According to vdW-DF2, ZrTiIr4Cu2 in P4/mmm (at 6 GPa) has a density of states within about 0.4 eV of the Fermi energy of 0.721 states/eV per atom. At the HSE06+D3(BJ) level, C5H10N10S2 in P-1 (remark: without LO-TO splitting) shows a highest phonon wavenumber at q = 0 (without LO–TO splitting) of 3177 cm^-1. At the LDA level, Re2Ir3Zn in P4/mmm shows a formation energy of -0.22 eV atom⁻¹. According to optB88-vdW, InGaMgO4 in R3m ((0001) in-plane biaxial strain of +1.6%) has an E(ε) − E(0) of 4.930 meV atom⁻¹ and an average in-plane normal stress (+ tensile, − compressive) of 3.821 GPa. According to PBEsol, RbCeS2 in R-3m (+2.25% shear strain between [11-20] and [0001]) has a largest atomic spin magnetic moment of 0.914 μB, an E(ε) − E(0) of 1.111 meV atom⁻¹ and a τ of 0.560 GPa. According to r²SCAN, La4AgS7 in C2/m has a distance from lanthanum to the closest atom in its first coordination shell of 2.752 Å and a longest La bond length in the first coordination shell of 3.509 Å. At the LDA level, Ag2HgSiS2Se2 in Fmm2 shows a Hill-averaged shear modulus G_H of 17.50 GPa, an E_Hill of 48.45 GPa, a polycrystalline Poisson's ratio ν (Hill average) of 0.385, a longitudinal wave speed c_L in a polycrystal of 3.898 km/s, a v_t (polycrystal) of 1.689 km/s and an elastic-constant Debye temperature T_D of 201.0 K. At the HSE06 level, Sr3Ga3Ge2NbO14 in P321 shows an atomic volume of 13.7 Å3/atom. At the r²SCAN level, LiTaSe3 in R3c shows a formation energy of -0.93 eV atom⁻¹. At the r2SCAN+rVV10 level, WRu3CoSi5 in P4mm ((001) in-plane biaxial strain of -2.4%) shows an atomic volume of 11.9 Å3/atom. According to r²SCAN, Co4SSe2Te in C222 has an atomic volume of 17.1 Å3/atom. According to HSE06, SrNa2S2 in I4/mmm (on the lattice of SrAg2S2) has a theoretical smallest direct gap of 3.532 eV. At the r²SCAN level, Ti8Al4CN3 in P-3m1 shows a lattice parameter along the a axis of 3.000 Å, a lattice constant c of 27.28 Å, a mass density of 4.256 g/cc, a mean nearest-neighbor separation of 2.272 Å, a distance from aluminum to the closest atom in its first coordination shell of 2.822 Å and a longest Al bond length in the first coordination shell of 3.000 Å. According to WC, Co2B3 in P63/mmc has an atomic volume of 7.9 Å3/atom. According to AM05, Hf3FeRh2 in P4/mmm (+2.4% biaxial strain in the (001) plane, other dimensions held) (remark: doubtful) has a net magnetic moment μ of 0.14 μB/atom. According to PBEsol, TiMo2TaSi4 in Pmm2 ((100) in-plane biaxial strain of -2.4%) has an average in-plane normal stress (+ tensile, − compressive) of -6.519 GPa. At the HISS level, Pd6In in R-3 shows a density of states within about 0.2 eV of the Fermi energy of 0.525 states/eV per atom. According to PBEsol, CuIr7 in Fm-3m has an ω_max(Γ) of the simulation cell of 214.4 cm^-1, a polycrystalline Poisson's ratio ν (Hill average) of 0.279, a longitudinal wave speed c_L in a polycrystal of 5.329 km/s, a v_t (polycrystal) of 2.950 km/s and an elastic-constant Debye temperature T_D of 407.7 K. According to HSE06, TiNiGe in P-6m2 has an elastic stiffness constant C13 of 108.1 GPa, an elastic stiffness constant C33 of 226.0 GPa, an elastic stiffness constant C44 of 78.00 GPa, a polycrystalline Poisson's ratio ν (Hill average) of 0.290, a longitudinal wave speed c_L in a polycrystal of 6.230 km/s and a v_t (polycrystal) of 3.388 km/s. According to PBEsol, Pt5Zn3 in Pbam has a theoretical band gap E_g of 0.00 eV. According to r²SCAN, SrCaFeSnO6 in F-43m has a lattice parameter along the a axis of 7.863 Å, a mass density of 5.442 g/cc and a mean nearest-neighbor separation of 2.094 Å. At the PBEsol level, Rb2CdSnTe4 in I-42m shows a directionally averaged hole effective mass (harmonic mean) of 0.697 m0, a Hill-averaged shear modulus G_H of 9.51 GPa, an E_Hill of 24.21 GPa, an elastic stiffness constant C11 of 30.34 GPa and an elastic stiffness constant C12 of 11.12 GPa. According to PBEsol, TiAgGa in P63/mmc (under biaxial strain of +1.5% in the (0001) plane, other dimensions fixed) has a density of states within about 0.2 eV of the Fermi energy of 0.897 states/eV per atom and an average in-plane normal stress (+ tensile, − compressive) of 4.652 GPa. According to r²SCAN, Ru3Pd3Al5Ge in Cmm2 has a density of states within about 0.4 eV of the Fermi energy of 0.222 states/eV per atom. At the PBEsol level, CoPtPd2 in I-4m2 shows an elastic stiffness constant C12 of 197.8 GPa, an elastic stiffness constant C13 of 184.0 GPa, an elastic stiffness constant C33 of 309.7 GPa, an elastic stiffness constant C44 of 121.5 GPa, a largest atomic spin magnetic moment of 2.048 μB and a polycrystalline Poisson's ratio ν (Hill average) of 0.322. According to HSE06, CuGa4MnSe8 in R3m (under biaxial strain of +4.5% in the (0001) plane, other dimensions fixed) has a density of states within about 0.4 eV of the Fermi energy of 0.150 states/eV per atom, a spin polarisation in the vicinity of the Fermi level of 88.45 %, a largest atomic spin magnetic moment of 4.399 μB, an E(ε) − E(0) of 40.21 meV atom⁻¹ and an average in-plane normal stress (+ tensile, − compressive) of 5.942 GPa. According to r²SCAN, Ir5NiGe4 in Pm (remark: doubtful: it includes the strain energy of another functional's geometry) has a formation energy of -0.06 eV atom⁻¹. At the r²SCAN level, FeAg2 in Pnma (lattice fixed to that of FePd2) shows a net magnetic moment μ of 0.96 μB/atom. At the PBEsol level, NbPb2 in Fddd shows an atomic volume of 23.6 Å3/atom. At the BLYP level, Ba2SrRhSe6 in Fm-3m (remark: doubtful: it includes the strain energy of another functional's geometry) shows a formation energy of -1.19 eV atom⁻¹. At the r2SCAN+D3(BJ) level, Zr2TiPtSe8 in P2/m shows a lattice parameter along the a axis of 6.285 Å, a length of lattice vector b of 3.711 Å, a lattice constant c of 12.14 Å, a mass density of 6.199 g/cc, a mean nearest-neighbor separation of 2.580 Å and a lattice parameter β (conventional cell) of 90.97 degrees. At the LDA level, Ru2FeAl in Fm-3m ((110) in-plane biaxial strain of -0.8%) (remark: not the ground state) shows an orbital part of the moment on the most strongly magnetic element of 0.078 μB, an E(ε) − E(0) of 2.522 meV atom⁻¹ and an average in-plane normal stress (+ tensile, − compressive) of -4.126 GPa.